Compound & Space group & Case & Functional & Remark & Valence band maximum below the vacuum level [eV] \\
\hline
Li3Ba2NbN4 & C2/c & (001) surface, ending in Li over BaN, from the bulk band edges & HSE06 & - & 3.43 \\
NbLiRb$_2$S$_4$(0 0 1) slab & P-1 & Rb-terminated, with S beneath, from the bulk band edges & r²SCAN+rVV10 & - & 4.66 \\
Zn$_3$TeSe$_2$(3 3 -1) slab & Cc & Zn$_2$TeSe$_2$-terminated, with Zn beneath, from the bulk band edges & r²SCAN+rVV10 & - & 5.66 \\
beta-stannous fluoride(0 0 1) slab & P2$_1$2$_1$2$_1$ & F-terminated, with Sn beneath, from the bulk band edges & r2SCAN & - & 5.94 \\
MnY2S4 & Cmc21, orthorhombic & (130)-oriented surface, S termination above Y and S, from the bulk band edges & r2SCAN & - & 4.85 \\
tin thiohypodiphosphate(0 0 1) slab & P2$_1$/c & S-terminated, with Sn beneath, from the bulk band edges & HSE06 & - & 6.20 \\
BaLa2MnS5 & I4/mcm & (102) surface, ending in La over S, from the bulk band edges & r2SCAN & - & 4.82 \\
Mg(OH)F & Pnma & (100) surface, ending in F over Mg, from the bulk band edges & r2SCAN & - & 7.51 \\
C$_{14}$H$_{20}$CuN$_4$O$_{12}$Zn(-1 1 1) slab & P-1 & H-terminated, with H, O, H$_2$O$_2$, H and C$_2$H beneath, from the bulk band edges & HSE06 & - & 5.72 \\
K2NiF4-type ZrBa$_2$S$_4$(1 1 0) slab & - & terminated by a half layer of S, with Ba$_2$ZrS$_2$ beneath, from the bulk band edges & HSE06 & - & 6.15 \\
Fe$_3$LaBa$_2$O$_9$(01-12) slab & P-3m1 & terminated by a half layer of O, with BaFeO beneath, from the bulk band edges & HSE06 & - & 5.76 \\
thallium dihydrogen phosphate(1 0 0) slab & P2$_1$/c & terminated by a half layer of H, with O beneath, from the bulk band edges & HSE06 & - & 7.84 \\
HfZn$_2$O$_4$(2 0 -1) slab & C2/m & O-terminated, with Zn beneath, from the bulk band edges & HSE06 & - & 8.20 \\
CsAg3Se2 & C2/m & (20-1) surface, ending in Ag over AgSe, from the bulk band edges & r²SCAN+rVV10 & - & 4.35 \\
PdLa$_2$BaO$_5$(1 0 1) slab & P4/mbm & La-terminated, with 2 O beneath, from the bulk band edges & r2SCAN & - & 3.84 \\
calcium monophosphide(11-20) slab & P-62m & terminated by 2 Ca, with Ca and 6 P beneath, from the bulk band edges & r2SCAN & The ionisation energy lies outside the usual range, so it may be wrong & 2.08 \\